1T-titanium diselenide, at 6 GPa by rev-vdW-DF2 => lowest optical phonon at the zone centre (negative if imaginary) 147.9 cm⁻¹
silica (#15), -3% uniaxial strain along [010] by DFT-PBEsol => lowest optical phonon at the zone centre (negative if imaginary) 72.43 cm⁻¹, mean electronic relative permittivity 2.294, long-wavelength refractive index (mean over directions) 1.515 [measured: unstrained SiO2 (amorphous): refractive index = 1.46 (glass); unstrained SiO2 (phase not stated): electronic permittivity = 2.37]
KBiTe2 (R-3m) by DFT-PBE => lowest optical phonon at the zone centre (negative if imaginary) 62.31 cm⁻¹
hcp nickel, +3% biaxial strain in the (0001) plane, other dimensions held by revPBE => lowest optical phonon at the zone centre (negative if imaginary) 133.6 cm⁻¹
CuZn2ScSe4 (I-42m) by PET-OMat-S (machine-learned potential) => lowest optical phonon at the zone centre (negative if imaginary) 61.88 cm⁻¹
MgPb2TeO6 (Fm-3m) by PET-OMAD-S (machine-learned potential) => lowest optical phonon at the zone centre (negative if imaginary) -142.0 cm⁻¹
Al2 In1 N4 Sc1 (#156), at 9 GPa by DFT-PBE => lowest optical phonon at the zone centre (negative if imaginary) 77.49 cm⁻¹, mean electronic relative permittivity 5.746
Cs2 F6 Na1 Ni1 (#225) by SevenNet-l3i5 (machine-learned potential) => lowest optical phonon at the zone centre (negative if imaginary) 68.02 cm⁻¹
NiAs-type aluminum phosphide, -0.5% biaxial strain in the (0001) plane by PET-OMat-S (machine-learned potential) => lowest optical phonon at the zone centre (negative if imaginary) 171.0 cm⁻¹
Ge2 Mg3 O8 Zn1 (#166) by MACE-MPA-0 (machine-learned potential) => lowest optical phonon at the zone centre (negative if imaginary) 127.5 cm⁻¹
Co1 Cu2 Pt1 (#160) by SevenNet-l3i5 (machine-learned potential) => lowest optical phonon at the zone centre (negative if imaginary) 59.39 cm⁻¹
selenium (#152) by DFT (LDA) => lowest optical phonon at the zone centre (negative if imaginary) 136.5 cm⁻¹
ordered WS$_{0.5}$Se$_{1.5}$ (#31), -1.5% biaxial strain in the (001) plane by PBE+D3(BJ) => lowest optical phonon at the zone centre (negative if imaginary) 27.50 cm⁻¹
Al1 Mo6 Pt1 (#200) by SevenNet-0 (machine-learned potential) => lowest optical phonon at the zone centre (negative if imaginary) 110.3 cm⁻¹
N2 Sn1 Ti1 (#166) by DFT (LDA) => lowest optical phonon at the zone centre (negative if imaginary) -191.2 cm⁻¹
3C-silicon carbide (#216), +0.5% biaxial strain in the (001) plane by DFT-PBE => lowest optical phonon at the zone centre (negative if imaginary) 768.5 cm⁻¹, mean electronic relative permittivity 7.023, long-wavelength refractive index (mean over directions) 2.650, birefringence (extraordinary less ordinary index) -0.006 [measured: unstrained SiC (3C, F-43m): electronic permittivity = 6.38 (298 K); unstrained SiC (α (4H or 6H)): size of the birefringence = 0.043 (single crystal, at 589 nm); unstrained SiC (β, F-43m): refractive index = 2.6264 (at 691 nm)]
ordered Sn$_{0.5}$Si$_{0.5}$O$_{2}$ (#82), +1% biaxial strain in the (110) plane, other dimensions held by DFT-PBEsol => lowest optical phonon at the zone centre (negative if imaginary) 113.9 cm⁻¹, mean electronic relative permittivity 2.603, long-wavelength refractive index (mean over directions) 1.613
Fe1 Li1 Pt2 (#123) by MACE-MPA-0 (machine-learned potential) (remark: not the ground state) => lowest optical phonon at the zone centre (negative if imaginary) 103.5 cm⁻¹
RbKS3 (Cmc21), -1.5% uniaxial strain along [001] by DFT-PBEsol => lowest optical phonon at the zone centre (negative if imaginary) 53.29 cm⁻¹, mean electronic relative permittivity 4.259, long-wavelength refractive index (mean over directions) 2.064
MoSSe, sheet, -3% biaxial strain in its plane by Stillinger-Weber (force field) => lowest optical phonon at the zone centre (negative if imaginary) 134.8 cm⁻¹
wurtzite AlN (P63mc), -0.5% uniaxial strain along [0001] by DFT-PBEsol => lowest optical phonon at the zone centre (negative if imaginary) 236.9 cm⁻¹, mean electronic relative permittivity 4.557 [measured: unstrained AlN (P63mc): electronic permittivity = 4.6]
ordered W$_{0.5}$Mo$_{0.5}$Ni$_{3}$ (#187) by EAM (force field) => lowest optical phonon at the zone centre (negative if imaginary) -92.82 cm⁻¹
epsilon-iron monosilicide by DFT-PBE => lowest optical phonon at the zone centre (negative if imaginary) 205.8 cm⁻¹
C1 Hf2 N3 Ti2 (#160) by PET-OMat-S (machine-learned potential) => lowest optical phonon at the zone centre (negative if imaginary) 86.16 cm⁻¹
NiPS3, sheet, +4.5% biaxial strain in its plane by DFT-r2SCAN (remark: doubtful) => lowest optical phonon at the zone centre (negative if imaginary) 73.98 cm⁻¹
HfZrSi2O8 (I-4m2), +1.5% biaxial strain in the (001) plane by DFT (LDA) => lowest optical phonon at the zone centre (negative if imaginary) 145.4 cm⁻¹
perovskite-type LaRh$_{3}$B, +2.25% uniaxial strain along [001] by MACE-MPA-0 (machine-learned potential) => lowest optical phonon at the zone centre (negative if imaginary) 88.39 cm⁻¹
Hg3 Se2 Te1 (#44) by SevenNet-l3i5 (machine-learned potential) => lowest optical phonon at the zone centre (negative if imaginary) 21.12 cm⁻¹
CuGaC (F-43m) by DFT-PBEsol (remark: doubtful) => lowest optical phonon at the zone centre (negative if imaginary) 65.25 cm⁻¹
Al3 Ga2 N6 Y1 (#156) by PET-OMAD-S (machine-learned potential) => lowest optical phonon at the zone centre (negative if imaginary) 22.10 cm⁻¹
Cs4PtPdC4 (P-3m1) by PET-OMat-S (machine-learned potential) => lowest optical phonon at the zone centre (negative if imaginary) 21.14 cm⁻¹
Cd1 S1 Se1 Zn1 (#160), -1% biaxial strain in the (0001) plane by DFT-PBEsol => lowest optical phonon at the zone centre (negative if imaginary) 44.60 cm⁻¹